First-principles data

We ran RPBE//r2SCAN+rVV10 on the reaction Hacac → C5H8O2* (in which its C bonds to the surface's N; Hacac = acetylacetone (enol)) on bare cubic TaN(100), distorted (1.54 nm² cell) (remark: not checked against measurements; a structure isn't fully relaxed; its electronic state is in doubt; the ideal slab's distortion is peculiar to this cell) and found that its ΔE, separated reactants → adsorbed products is -0.38 eV.
When the reaction O-H* + Ru(tmm)(CO)3 → O-Ru(CO)3(tmm·H)* (Ru(tmm)(CO)3 = tricarbonyl(trimethylenemethane)ruthenium) on (101) face of α-cristobalite (SiO2) bearing 4.9 single silanol groups per square nanometer (1.63 nm² cell) is calculated with ωB97M-V//r2SCAN+rVV10 (remark: not checked against measurements), the ΔE, separated reactants → adsorbed products is -0.75 eV.
When the reaction Si-H* + HfCl4 → Si-HfCl3* + HCl on (NH2 + H)/Si(100)-(2×1) (1 NH2 and 1 H per dimer, all NH2 on the same side of the row) (1.18 nm² cell) is calculated with r2SCAN+rVV10 (remark: not checked against measurements), the ΔE, separated reactants → adsorbed products is 0.40 eV, the reaction energy to the fully separated products, referenced to the separated reactants is 0.77 eV, the annealed-surface reaction energy, separated reactants to separated products is 0.63 eV and the reaction energy for desorption of the gaseous product is 0.37 eV.
When the reaction Al(iBu)3 → Al(iBu)2* + iBu* (Al(iBu)3 = triisobutylaluminium) on clean Cu(111) (1.48 nm² cell) is calculated with RPBE//r2SCAN+rVV10 (remark: not checked against measurements), the ΔE, separated reactants → adsorbed products is 0.96 eV.
We ran ωB97M-V//r2SCAN+rVV10 on the reaction F* + HfCp(NMe2)3 → NMe2* + Hf(C5H5)F(NMe2)2 (HfCp(NMe2)3 = (cyclopentadienyl)tris(dimethylamido)hafnium) on amorphous HfO2 with 6.7 F per nm² (1.19 nm² cell) (remark: not checked against measurements; one patch of a glass that a learned potential made; the slab has a lower form) and found that its ΔE, separated reactants → adsorbed products is -1.87 eV, its reaction energy to the fully separated products, referenced to the separated reactants is -0.21 eV and its reaction energy for desorption of the gaseous product is 1.66 eV.
When the reaction [C6H6N]* + MoCl5 → Cl* + [C6H6N]MoCl4 at a full inhibitor layer of aniline (bound by aniline + OH* → C6H6N* + H2O; 3.3 per nm²), less one molecule per cell, on hydroxyl-covered hexagonal La2O3(0001) (OH coverage 10.0 nm⁻²) (1.20 nm² cell) is calculated with rev-vdW-DF2//r2SCAN+rVV10 (remark: not checked against measurements; in the adsorbed product the ligand only bridges to the surface; the slab has a lower form; the surface has many forms, and lower ones may exist), the ΔE, separated reactants → adsorbed products is -1.73 eV.
We ran optB88-vdW//r2SCAN+rVV10 on the reaction MoCl5 → MoCl4* + Cl* at a full inhibitor layer of (dimethylamino)trimethylsilane (bound by SiMe3(NMe2) → SiC3H9* + C2H6N*; 1.1 per nm²), less one molecule per cell, on Ru(0001), with a quarter layer of O in hcp hollows (2×2) (1.76 nm² cell) (remark: not checked against measurements; other bonds change too) and found that its ΔE, separated reactants → adsorbed products is -4.16 eV.
We ran ωB97M-V//r2SCAN+rVV10 on the reaction Si-H* + Hf(OtBu)4 → Si-OtBu* + HfH(OtBu)3 (Hf(OtBu)4 = tetrakis(tert-butoxo)hafnium) on hydrogen-terminated 4H-SiC(0001) surface with one H bonded to each topmost Si (1.56 nm² cell) (remark: not checked against measurements; on the hexagonally stacked one of this polytype's two terraces) and found that its ΔE, separated reactants → adsorbed products is -0.30 eV, its reaction energy to the fully separated products, referenced to the separated reactants is 0.52 eV and its reaction energy for desorption of the gaseous product is 0.82 eV.
When the reaction [C8H17O3P]H* + RuO4 → [C8H17O3P]RuO3(OH)* at a full inhibitor layer of octylphosphonic acid (bound by OctPO3H2 → PC8H18O3* + ½ H2; 5.0 per nm²) on TiN(100) (clean surface) (1.78 nm² cell) is calculated with r2SCAN+rVV10 (remark: not checked against measurements; its electronic state is in doubt), the ΔE, separated reactants → adsorbed products is -4.92 eV.
We ran HSE06-D3(BJ)//r2SCAN+rVV10 on the reaction Mo(cht)(CO)3 → C10H7MoO3* + H* (by C-H scission, and then H2O leaves to the gas, taking the surface's OH with it; Mo(cht)(CO)3 = tricarbonyl(cycloheptatriene)molybdenum) on wurtzite CoO(0001) with 5.7 bridging OH per nm² (a model of native cobalt oxide) (1.40 nm² cell) (remark: not checked against measurements) and found that its ΔE, separated reactants → adsorbed products is -0.39 eV, its reaction energy to the fully separated products, referenced to the separated reactants is 0.51 eV and its reaction energy for desorption of the gaseous product is 0.90 eV.
We ran rev-vdW-DF2//r2SCAN+rVV10 on the reaction O-H* + Ru(EtCp)2 → O-Ru(EtCp)* + EtCpH (Ru(EtCp)2 = bis(ethylcyclopentadienyl)ruthenium) at a full inhibitor layer of ethanol (bound by EtOH + OH* → C2H5O* + H2O; 3.4 per nm²) on amorphous MoO3, OH coverage 4.1 nm⁻² (native MoOx model) (1.46 nm² cell) (remark: not checked against measurements; one patch of a glass that a learned potential made) and found that its ΔE, separated reactants → adsorbed products is -0.43 eV and its reaction energy to the fully separated products, referenced to the separated reactants is 0.63 eV.
We ran optB88-vdW//r2SCAN+rVV10 on the reaction Mo(PhEt)(PhEt·H)* + H2 → MoH(PhEt)(PhEt·H)* + H* (with that H on an atom that held the fragment) on a-TiO2 (4.1 OH/nm²) bearing O-Mo(PhEt)(PhEt·H)* formed by O-H* + Mo(PhEt)2 → O-Mo(PhEt)(PhEt·H)* (1.46 nm² cell) (remark: not checked against measurements; a product has no bond to the surface, and might desorb; one patch of a glass that a learned potential made; other bonds change too; the precursor's own reaction is doubtful) and found that its ΔE, separated reactants → adsorbed products is 0.18 eV.
When the reaction Ru(chd)(CO)2* + H2 → RuH(CO)2(chd·H)* (and then RuC8H10O2 leaves to the gas) on amorphous Al2O3 at an OH density of 7.2 per nm² with adsorbed Ru(chd)(CO)2*, formed by loss of CO from Ru(chd)(CO)3 (1.11 nm² cell) is calculated with optB88-vdW//r2SCAN+rVV10 (remark: not checked against measurements; one patch of a glass that a learned potential made; the path runs on past a lower product; the slab has a lower form), the ΔE, separated reactants → adsorbed products is 0.57 eV, the reaction energy to the fully separated products, referenced to the separated reactants is 1.68 eV and the reaction energy for desorption of the gaseous product is 1.12 eV.
We ran r2SCAN+rVV10 on the reaction [C6H12BO2]* + HfCl4 → Cl* + [C6H12BO2]HfCl3* at a full inhibitor layer of pinacolborane (bound by HBpin → BC6H12O2* + ½ H2; 2.7 per nm²) on clean W(110) (1.48 nm² cell) (remark: not checked against measurements) and found that its ΔE, separated reactants → adsorbed products is -1.32 eV.
We ran rev-vdW-DF2//r2SCAN+rVV10 on the reaction O-H* + HfCl4 → O-HfCl3* + HCl at a full inhibitor layer of butanethiol (bound by BuSH + OH* → C4H9S* + H2O; 5.5 per nm²), less one molecule per cell, on hydroxylated (0001) face of hexagonal wurtzite ZnO with OH in bridging positions at 5.6 groups per nm² (1.44 nm² cell) (remark: not checked against measurements; other bonds change too; the polar slab has an unscreened field) and found that its reaction energy to the fully separated products, referenced to the separated reactants is 0.23 eV.
When the reaction O-H* + Hf(NEtMe)4 → O-Hf(NEtMe)3* + HNEtMe (Hf(NEtMe)4 = tetrakis(ethylmethylamido)hafnium) on disordered RuO2 layer on Ru(0001), with 3.8 OH per nm² (a model of ruthenium's native oxide) (1.57 nm² cell) is calculated with optB88-vdW//r2SCAN+rVV10 (remark: not checked against measurements; its electronic state is in doubt; one patch of a glass that a learned potential made), the ΔE, separated reactants → adsorbed products is -3.20 eV, the reaction energy to the fully separated products, referenced to the separated reactants is -1.71 eV, the annealed-surface reaction energy, separated reactants to separated products is -2.09 eV and the reaction energy for desorption of the gaseous product is 1.49 eV.
When the reaction Hf(MeCp)2Me2 → Hf(MeCp)2Me* + Me* (Hf(MeCp)2Me2 = dimethylbis(methylcyclopentadienyl)hafnium) on bare (001) face of TiSi2 in the C54 structure (Strukturbericht notation) (1.57 nm² cell) is calculated with RPBE//r2SCAN+rVV10 (remark: not checked against measurements; its electronic state is in doubt; other bonds change too; the slab has a lower form), the ΔE, separated reactants → adsorbed products is 0.39 eV.
When the reaction Ru(cymene)(chd·H)* + H2 → Ru(chd·H)(H2)* + cymene (with the co-reactant's H-H bond parted) on hydroxylated monoclinic ZrO2(-111), with 4.5 bridging OH per nm², carrying the product of O-H* + Ru(cymene)(chd) → O-Ru(cymene)(chd·H)* (1.33 nm² cell) is calculated with HSE06-D3(BJ)//r2SCAN+rVV10 (remark: not checked against measurements), the reaction energy to the fully separated products, referenced to the separated reactants is 1.96 eV.
When the reaction MoF6 → MoF5(Cl)* + F* (in which the surface's Si-Cl bond parts, with what it took from the surface in brackets) on β-Si3N4(0001) terminated with 6.0 Cl/nm² and 6.0 NH/nm² (1.50 nm² cell) is calculated with r2SCAN+rVV10 (remark: not checked against measurements; a product has no bond to the surface, and might desorb), the ΔE, separated reactants → adsorbed products is -0.72 eV.
We ran r2SCAN+rVV10 on the reaction Ru(tmm)(CO)3 → C7H5O3Ru* + H* (by C-H scission; Ru(tmm)(CO)3 = tricarbonyl(trimethylenemethane)ruthenium) at a full inhibitor layer of trimethoxy(propyl)silane (bound by Si(nPr)(OMe)3 → SiC6H15O3* + ½ H2; 1.4 per nm²) on clean Co(0001) (1.47 nm² cell) (remark: not checked against measurements; the inhibitors move aside, over an unknown barrier) and found that its ΔE, separated reactants → adsorbed products is -2.21 eV.
When the reaction Ta(NtBu)(NMe2)3 → Ta(NtBu)(NMe2)2* + NMe2* (Ta(NtBu)(NMe2)3 = (tert-butylimido)tris(dimethylamido)tantalum) at a full inhibitor layer of (dimethylamino)trimethylsilane (bound by SiMe3(NMe2) → SiC5H14N* + ½ H2; 2.0 per nm²) on bare Mo(110) (1.54 nm² cell) is calculated with r2SCAN+rVV10 (remark: not checked against measurements; the inhibitors move aside, over an unknown barrier), the ΔE, separated reactants → adsorbed products is 1.24 eV.
When the reaction MoF6 → MoF5* + F* on Ge(100)-(2×1) with H-Ge-Ge-H surface dimers (one H per dimer atom) (1.28 nm² cell) is calculated with r2SCAN+rVV10 (remark: not checked against measurements), the ΔE, separated reactants → adsorbed products is 0.65 eV.
We ran optB88-vdW//r2SCAN+rVV10 on the reaction Si-H* + RuO4 → Si-(RuO4·H)* on Si0.5Ge0.5(100)-(2×1), with one H on each dimer atom (1.22 nm² cell) (remark: not checked against measurements; one random arrangement of the alloy) and found that its ΔE, separated reactants → adsorbed products is -2.71 eV.